crystal; symmetry; case; theory; result
Cu6GeSn; Pmm2, orthorhombic; -; DFT-r2SCAN; enthalpy of formation 0.04 eV atom⁻¹
Hf2Ni7; C2/m, monoclinic; (26-1) surface plane, treated as non-magnetic; DFT-r2SCAN; specific surface energy 2.49 J/m^2
CuO3Sr2; Immm, orthorhombic; -; r2SCAN+U; magnetic moment 0.00 Bohr magnetons per atom
rhombohedral AlBiO3; -; -; r2SCAN+rVV10; enthalpy of formation -2.34 eV atom⁻¹